Calculated properties

Q: What does rev-vdW-DF2 on r2SCAN+rVV10 geometries give for one HF molecule in SiOₓ (amorphous, x = 1.5, cell formula Si44O66) (at one cell's bottleneck, in a ring of 14 Si and 12 O atoms, centred 3.04 Å from the nearest atom of the undisturbed glass, closest contact H to O 2.68 Å) (remark: not checked against measurements; the glass is a bond-switching model; a lower path may be missing)?
A: The E_a for permeation (highest transition state on the easiest route through the glass vs. the free gas) is -0.24 eV and the migration energy E_m (deepest site to the peak of the lowest-barrier path across the glass) is 0.26 eV.

Task: estimate the r2SCAN result for an In atom (bonded to 5 O and 1 H; to 6 O without the defect; 2.26 Å from the defect) at an O vacancy holding one H (charge +1; as H on metal; the missing O was bonded to 2 In, 1 Ga and 1 Zn; nearest metals Ga at 1.9 Å, Zn at 2.1 Å, In at 2.3 Å, In at 2.7 Å and In at 3.2 Å) in amorphous In-Ga-Zn oxide (In:Ga:Zn = 3:2:1) (remark: not checked against measurements; a learned potential made the glass; without the cell's charged background, about 0.2 eV higher per unit of positive charge; with the core hole its sign may differ).
Answer: In 1s binding energy shift without final-state effects, relative to the In average in the defect-free film 0.67 eV and initial-state contribution to the In 1s binding energy shift, referenced to the same atom with no defect present 0.29 eV

Q: What does CCSD(T)//ωB97X-D3(BJ) give for gas-phase WCl4⁺ production via e⁻ + WCl4(OH) → WCl4⁺ + OH + 2e⁻ (remark: not checked against measurements)?
A: The thermodynamic energy threshold E_thr at 0 K is 11.67 eV.

Q: What does optB86b-vdW on r2SCAN geometries give for vacancy-mediated migration of cadmium in AlNi (No. 221) (substitutional on the Al site, paired with V_Al) (remark: not checked against measurements; in the lowest pair an atom of Ni has filled the Al vacancy and left its own site empty)?
A: The binding energy of the solute–vacancy pair (positive values mean binding) is 0.26 eV.